Simulation summary

CrMoB4 (P-6m2) was studied in GGA-PBE, where its volume equals 8.5 Å³ per atom.

Within GGA-PBE, hexagonal GeMnNi (uniaxially strained by +3% along [1-100]) is found to have a volume of 12.8 Å³ per atom.